DFT results

Formula, Case, Functional, Result
"ZnO, layered hexagonal, buckling suppressed by constraint, Ge dopant on 4.17% and compensating V_cation on 4.17% of cation sites", "stress-free, one quasi-random Zn44Ge2O48 cell", r2SCAN+rVV10, mean Bader charge of Zn 1.31 e; mean Bader charge of Ge 2.45 e; mean Bader charge of O -1.31 e
rock salt ZnO with Sn on 4.17% of the cation sites and compensating vacancies on 4.17% of the cation sites, "stress-free, one quasi-random Zn44Sn2O48 cell", r2SCAN+rVV10, mean Bader charge of Zn 1.34 e; mean Bader charge of Sn 2.52 e; mean Bader charge of O -1.33 e